When AlGeP in P3m1 is calculated with OFR2, the calculated E_g (direct) is 1.218 eV. We ran DFT (PBEsol) on Hf4Ta4Ti7Mn in P-43m and found that its mean atomic volume is 17.5 Å³ per atom. When AlGa2NAs2 in P3m1, no. 156 is calculated with HSE06 hybrid DFT, the average DOS within approximately ±0.4 eV of the Fermi level is 0.053 states/eV per atom. We ran r2SCAN meta-GGA on Ge5Si5C4 in R3m (at 6 GPa) and found that its volumetric strain is -5.698 %. We ran vdW-DF-cx on the Cr-Ag compound CrAg2 in Cmcm, no. 63 (remark: not the ground state) and found that its average DOS within approximately ±0.2 eV of the Fermi level is 0.511 states/eV per atom, its spin polarization around the Fermi energy is 12.76 % and its maximum local spin moment is 4.069 μB. When francium chromium sulfide (FrCrS2) in R-3m, no. 166 is calculated with HSE06 hybrid DFT, the m_h* (harmonic average over directions) is 0.629 mₑ, the polycrystalline shear modulus in the Voigt-Reuss-Hill approximation is 36.39 GPa, the isotropic Young's modulus in the Voigt–Reuss–Hill (VRH) scheme is 89.66 GPa, the stiffness matrix element C11 is 113.5 GPa, the stiffness matrix element C12 is 27.20 GPa and the stiffness matrix element C13 is 26.85 GPa. We ran DFT-LDA on LiAgAl2Sn2Se8 in Imm2 and found that its strong optical absorption onset E_onset at 10 μm⁻¹ is 2.008 eV, its reflectance at 589 nm is 30.01 %, its real refractive index (589 nm) is 3.338, its k (589 nm) is 0.508, its real refractive index (193 nm) is 1.593 and its k (193 nm) is 2.051. When V3WTi2C6 in C2/m is calculated with SevenNet-0 (machine-learned potential), the frequency of the lowest Γ-point optical mode (negative values denote imaginary frequencies) is 36.15 cm-1. We ran PET-OMAD-S (machine-learned potential) on Ba4AlInSn2Bi2 in Pm and found that its frequency of the lowest Γ-point optical mode (negative values denote imaginary frequencies) is 35.71 cm-1. When C20H18 in C2, no. 5 ((001) in-plane biaxial strain of +3.6%) is calculated with r2SCAN+rVV10, the m_h* (harmonic average over directions) is 3.099 mₑ, the elastic strain energy is 0.479 meV/atom and the avg. in-plane stress (+ = tension) is 0.244 GPa. When Tl2GeI4 in I4/mmm, no. 139 is calculated with PET-OMAD-S (machine-learned potential), the E_form is -0.56 eV per atom. When LiAlSiGeO6 in P2 is calculated with HSE06 hybrid DFT, the average electron effective mass is 0.51 mₑ. When the Hf-Mn-Rh-Ir compound HfMnRhIr in P-42m, no. 111 is calculated with r2SCAN meta-GGA, the average DOS within approximately ±0.4 eV of the Fermi level is 0.276 states/eV per atom, the spin polarization around the Fermi energy is 2.85 % and the maximum local spin moment is 4.065 μB. When orthorhombic MnCoSi in Pnma (-1% uniaxial strain along [010]) is calculated with PBEsol+DMFT, the largest local d moment surviving at long times in the paramagnet is 2.901 μB and the largest instantaneous d-shell magnetic moment is 3.204 μB. When Nb3Mo3Ni2 in P4mm is calculated with DFT-LDA, the average DOS within approximately ±0.2 eV of the Fermi level is 0.922 states/eV per atom. We ran HSE06 hybrid DFT on bismuth sulfide (Bi2S3) in P31c, no. 159 and found that its cell length a is 9.309 Å, its unit-cell edge length c is 7.130 Å, its calculated density is 6.381 g/cm^3, its mean nearest-neighbour (NN) spacing is 2.550 Å, its distance from sulfur to the closest atom in its first coordination shell is 2.522 Å and its maximum first-shell bond length around sulfur is 2.921 Å. In the lab, Bi2S3 (bismuthinite, Pnma) shows a density of 6.78 g/cm³ (natural mineral). When tetradymite-type Bi2Te2Se in R-3m (+0.75% uniaxial strain along [1-100]) is calculated with DD-r2SCANH, the calculated E_g is 0.62 eV. In the lab, unstrained Bi2Te2Se (R-3m) shows a band gap of 0.29 eV (maximum of Bi2Te3-Bi2Se3 alloy series, near this composition). We ran rVV10 on tin bismuth arsenide (SnBiAs2) in R3m, no. 160 and found that its mean atomic volume is 28.7 Å³ per atom. When wolframite-type MoNiO4 in P2/c, no. 13 (uniaxially strained by +1.6% along [010]) is calculated with r2SCAN meta-GGA, the net magnetic moment μ is 0.33 μ_B/atom. We ran mBEEF on the Rh-Pd-In compound RhPdIn2 in Fm-3m, no. 225 and found that its calculated E_g is 0.00 eV. We ran PBEsol+D3(BJ) on BiAg6PS6 in R3, no. 146 and found that its calculated E_g is 0.34 eV. We ran HSE06 hybrid DFT on Ba4Ti3Se10 in I4/mmm and found that its E_form is -1.70 eV per atom. When aluminum ruthenium nickel carbide (AlRuNi2C) in P4/mmm, no. 123 is calculated with LAK, the average DOS within approximately ±0.2 eV of the Fermi level is 0.452 states/eV per atom. We ran HSE06+D3 on C6HCl2N3O6 in C2 and found that its calculated E_g (direct) is 4.021 eV.